Calculations on PbAg<sub>2</sub>O<sub>2</sub> [C2/c] with r²SCAN yield a density ρ of 8.54 g/cc, a decomposition energy (negative if stable) of -11 meV atom⁻¹ and a crystal binding energy relative to isolated atoms of 3.48 eV per atom.

Calculations on Hg<sub>4</sub>SF<sub>6</sub> [P4<sub>2</sub>/nmc] with r²SCAN yield a density ρ of 8.57 g/cc, a decomposition energy (negative if stable) of 5 meV atom⁻¹ and a crystal binding energy relative to isolated atoms of 2.32 eV per atom.

Calculations on Cd<sub>2</sub>As<sub>2</sub>O<sub>7</sub> [Fd-3m] with r²SCAN yield a density ρ of 6.91 g/cc, a decomposition energy (negative if stable) of 116 meV atom⁻¹, a crystal binding energy relative to isolated atoms of 3.84 eV per atom and a density of states at the Fermi energy of 0.06 per eV per atom.

With r²SCAN, we obtain for TaLaC<sub>2</sub> [P4/nmm] a density ρ of 8.63 g/cc, a crystal binding energy relative to isolated atoms of 7.24 eV per atom and a density of states at the Fermi energy of 0.062 per eV per atom.

With GGA-PBEsol, we obtain for Ir<sub>2</sub>ZnSe<sub>4</sub> [Fd-3m] a density ρ of 8.92 g/cc.

Calculations on Ga<sub>3</sub>Ni<sub>3</sub>MnSi<sub>2</sub> [Cm] with r²SCAN yield a density ρ of 7.23 g/cc, a decomposition energy (negative if stable) of 134 meV atom⁻¹, a crystal binding energy relative to isolated atoms of 4.19 eV per atom and a density of states at the Fermi energy of 0.39 per eV per atom.

Calculations on Ni<sub>3</sub>Sb [Pmmn] with GGA-PBEsol yield a density ρ of 9.97 g/cc and a density of states at the Fermi energy of 0.73 per eV per atom.

When CdCl2 (C19, R-3m) is measured, the density is 4.047 g/cm³. Calculations on CdCl<sub>2</sub> [Pnnm] with r2SCAN+D4 yield a density ρ of 4.13 g/cc and a decomposition energy (negative if stable) of 16 meV atom⁻¹.

Calculations on SrGaSiH [P3m1] with r²SCAN yield a density ρ of 4.13 g/cc, a decomposition energy (negative if stable) of -18 meV atom⁻¹ and a crystal binding energy relative to isolated atoms of 3.42 eV per atom.

With r²SCAN, we obtain for Al<sub>3</sub>Ir<sub>3</sub>Ba [P4/nmm] (no spin) a density ρ of 10.10 g/cc, a crystal binding energy relative to isolated atoms of 5.73 eV per atom and a density of states at the Fermi energy of 0.272 per eV per atom.

With r²SCAN, we obtain for PbAuLa [F-43m] a density ρ of 10.30 g/cc, a decomposition energy (negative if stable) of -95 meV atom⁻¹, a crystal binding energy relative to isolated atoms of 4.27 eV per atom and a density of states at the Fermi energy of 0.01 per eV per atom.

With GGA-PBEsol, we obtain for Mg2Ir5B2Sb [P4/mbm] a density ρ of 14.03 g/cc and a density of states at the Fermi energy of 0.26 per eV per atom.